{"formula": "AlZr", "sg": "No. 63", "case": "V_Zr–V_Al complex", "xc": "r2SCAN", "remark": "not checked against measurements; a lower path may exist; uses lower magnetic states in which it wasn't relaxed", "ΔVm (c axis) [Å3]": -0.4, "Vineyard attempt frequency along c [THz]": 15, "modulus of the saddle-point imaginary phonon frequency for c-axis migration [THz]": 2.6}
{"formula": "Al3Ta (tantalum trialuminide)", "sg": "No. 139", "case": "native Al interstitial, D022 structure", "xc": "r2SCAN", "remark": "not checked against measurements", "ΔVm (c axis) [Å3]": 4.7, "Vineyard attempt frequency along c [THz]": 4.0, "modulus of the saddle-point imaginary phonon frequency for c-axis migration [THz]": 4.3}
{"formula": "IrSi", "sg": "Pnma", "case": "Si on Ir's site paired with one Ir vacancy", "xc": "r2SCAN", "remark": "not checked against measurements; the perfect crystal would probably distort at 0 K; a lower path may exist; the crystal distorts easily, so it may depend on the cell", "ΔVm (c axis) [Å3]": 4.1, "Vineyard attempt frequency along c [THz]": 5.4, "modulus of the saddle-point imaginary phonon frequency for c-axis migration [THz]": 2.2}
{"formula": "Al3Ru2", "sg": "No. 139", "case": "Al_Ru-V_Ru pair", "xc": "r2SCAN", "remark": "not checked against measurements; uses lower magnetic states in which it wasn't relaxed", "migration volume in the basal plane [Å3]": -0.2, "in-plane attempt frequency ν* (Vineyard), basal plane [THz]": 7.8, "magnitude of the imaginary frequency at the saddle point for basal-plane migration [THz]": 3.1}
{"formula": "TiSi", "sg": "Pnma", "case": "Si on Ti's site paired with one Ti vacancy", "xc": "r2SCAN", "remark": "not checked against measurements; its lowest form is 2 × Ti vacancy plus Si interstitial; a lower path may exist; uses lower magnetic states in which it wasn't relaxed", "migration volume ΔVm (∥ a) [Å3]": 4.9, "harmonic transition state theory (hTST) attempt frequency for jumps along a [THz]": 39, "magnitude of the unstable-mode frequency at the saddle point along the a direction [THz]": 3.7}
{"formula": "AlPt", "sg": "No. 198", "case": "native Pt interstitial", "xc": "r2SCAN", "remark": "not checked against measurements", "migration volume [Å3]": -0.9, "attempt frequency from Vineyard theory [THz]": 8.7, "magnitude of the unstable-mode frequency at the saddle point [THz]": 1.3}
{"formula": "CaSi", "sg": "Cmcm", "case": "Si vacancy", "xc": "r2SCAN", "remark": "not checked against measurements; a lower path may exist; uses lower magnetic states in which it wasn't relaxed", "migration volume ΔVm (∥ a) [Å3]": 20.2, "harmonic transition state theory (hTST) attempt frequency for jumps along a [THz]": 52, "magnitude of the unstable-mode frequency at the saddle point along the a direction [THz]": 3.9}
{"formula": "Al3Zr (zirconium trialuminide)", "sg": "No. 139", "case": "native Al interstitial, D023 structure", "xc": "r2SCAN", "remark": "not checked against measurements; a lower path may exist", "ΔVm (c axis) [Å3]": 6.7, "Vineyard attempt frequency along c [THz]": 2.4, "modulus of the saddle-point imaginary phonon frequency for c-axis migration [THz]": 3.5}
{"formula": "Al3Y", "sg": "No. 194", "case": "native Y interstitial", "xc": "r2SCAN", "remark": "not checked against measurements; a lower path may exist", "migration volume in the basal plane [Å3]": -0.4, "in-plane attempt frequency ν* (Vineyard), basal plane [THz]": 29, "magnitude of the imaginary frequency at the saddle point for basal-plane migration [THz]": 1.3}
{"formula": "YSi (yttrium monosilicide)", "sg": "No. 63", "case": "Si monovacancy", "xc": "r2SCAN", "remark": "not checked against measurements; a lower path may exist; uses lower magnetic states in which it wasn't relaxed", "migration volume ΔVm (∥ a) [Å3]": 19.7, "harmonic transition state theory (hTST) attempt frequency for jumps along a [THz]": 16, "magnitude of the unstable-mode frequency at the saddle point along the a direction [THz]": 4.2}
{"formula": "Ni2Si", "sg": "Pnma", "case": "Ni-Si divacancy", "xc": "r2SCAN", "remark": "not checked against measurements; a lower path may exist", "ΔVm (c axis) [Å3]": 0.5, "Vineyard attempt frequency along c [THz]": 25, "modulus of the saddle-point imaginary phonon frequency for c-axis migration [THz]": 4.5}
{"formula": "NiSi2", "sg": "Fm-3m", "case": "interstitial Ni", "xc": "r2SCAN", "remark": "not checked against measurements", "migration volume [Å3]": 5.3, "magnitude of the unstable-mode frequency at the saddle point [THz]": 2.1}
{"formula": "Zr2Si (dizirconium silicide)", "sg": "No. 140", "case": "Zr monovacancy", "xc": "r2SCAN", "remark": "not checked against measurements; uses lower magnetic states in which it wasn't relaxed", "migration volume in the basal plane [Å3]": 2.2, "in-plane attempt frequency ν* (Vineyard), basal plane [THz]": 12, "magnitude of the imaginary frequency at the saddle point for basal-plane migration [THz]": 3.3}
{"formula": "HfSi (hafnium monosilicide)", "sg": "No. 62", "case": "Hf monovacancy", "xc": "r2SCAN", "remark": "not checked against measurements; a lower path may exist", "ΔVm (c axis) [Å3]": 9.7, "Vineyard attempt frequency along c [THz]": 13, "modulus of the saddle-point imaginary phonon frequency for c-axis migration [THz]": 2.4}
{"formula": "Ru2Si", "sg": "No. 62", "case": "native Ru interstitial", "xc": "r2SCAN", "remark": "not checked against measurements; its lowest form is Ru on Si's site plus Si interstitial; a lower path may exist", "migration volume ΔVm (∥ a) [Å3]": 2.7, "harmonic transition state theory (hTST) attempt frequency for jumps along a [THz]": 16, "magnitude of the unstable-mode frequency at the saddle point along the a direction [THz]": 1.8}
{"formula": "LaSi2 (lanthanum disilicide)", "sg": "No. 141", "case": "La monovacancy", "xc": "r2SCAN", "remark": "not checked against measurements; a lower path may exist", "ΔVm (c axis) [Å3]": 16.3, "Vineyard attempt frequency along c [THz]": 72, "modulus of the saddle-point imaginary phonon frequency for c-axis migration [THz]": 2.4}
{"formula": "TiSi2 (titanium disilicide)", "sg": "No. 63", "case": "native Ti interstitial", "xc": "r2SCAN", "remark": "not checked against measurements; its lowest form is Ti on Si's site plus Si interstitial; a lower path may exist; uses lower magnetic states in which it wasn't relaxed", "ΔVm (c axis) [Å3]": 3.7, "Vineyard attempt frequency along c [THz]": 19, "modulus of the saddle-point imaginary phonon frequency for c-axis migration [THz]": 4.4}
{"formula": "Ti5Si3 (pentatitanium trisilicide)", "sg": "No. 193", "case": "Si monovacancy", "xc": "r2SCAN", "remark": "not checked against measurements; uses lower magnetic states in which it wasn't relaxed", "ΔVm (c axis) [Å3]": 1.8, "Vineyard attempt frequency along c [THz]": 51, "modulus of the saddle-point imaginary phonon frequency for c-axis migration [THz]": 5.4}
{"formula": "ZrSi", "sg": "Cmcm", "case": "interstitial Zr", "xc": "r2SCAN", "remark": "not checked against measurements; its lowest form is Zr on Si's site plus Si interstitial; a lower path may exist", "activation volume of migration along the b axis [Å3]": 1.9, "Vineyard attempt frequency along b [THz]": 6.1, "modulus of the imaginary phonon frequency at the saddle-point configuration, jump along [010] [THz]": 1.2}
{"formula": "Al3Pd2", "sg": "No. 164", "case": "native Pd interstitial", "xc": "r2SCAN", "remark": "not checked against measurements", "migration volume in the basal plane [Å3]": 3.6, "in-plane attempt frequency ν* (Vineyard), basal plane [THz]": 18, "magnitude of the imaginary frequency at the saddle point for basal-plane migration [THz]": 2.3}
{"formula": "Al3Hf", "sg": "No. 139", "case": "Hf_Al-V_Al pair, D022 structure", "xc": "r2SCAN", "remark": "not checked against measurements; its lowest form is Hf vacancy plus 2 × Hf on Al's site", "ΔVm (c axis) [Å3]": 2.4, "Vineyard attempt frequency along c [THz]": 25, "modulus of the saddle-point imaginary phonon frequency for c-axis migration [THz]": 1.8}
{"formula": "NbSi2", "sg": "P6222", "case": "Si on Nb's site paired with one Nb vacancy", "xc": "r2SCAN", "remark": "not checked against measurements; a lower path may exist", "migration volume in the basal plane [Å3]": 7.8, "in-plane attempt frequency ν* (Vineyard), basal plane [THz]": 110, "magnitude of the imaginary frequency at the saddle point for basal-plane migration [THz]": 2.8}
{"formula": "Al3Ni", "sg": "No. 62", "case": "native Ni interstitial", "xc": "r2SCAN", "remark": "not checked against measurements", "ΔVm (c axis) [Å3]": 2.5, "Vineyard attempt frequency along c [THz]": 16, "modulus of the saddle-point imaginary phonon frequency for c-axis migration [THz]": 2.9}
{"formula": "AlPd", "sg": "No. 198", "case": "native Pd interstitial", "xc": "r2SCAN", "remark": "not checked against measurements", "migration volume [Å3]": 0.5, "attempt frequency from Vineyard theory [THz]": 2.8, "magnitude of the unstable-mode frequency at the saddle point [THz]": 1.6}
{"formula": "AlHf", "sg": "No. 63", "case": "V_Hf–V_Al complex", "xc": "r2SCAN", "remark": "not checked against measurements; a lower path may exist", "activation volume of migration along the b axis [Å3]": 4.0, "Vineyard attempt frequency along b [THz]": 2.5, "modulus of the imaginary phonon frequency at the saddle-point configuration, jump along [010] [THz]": 1.6}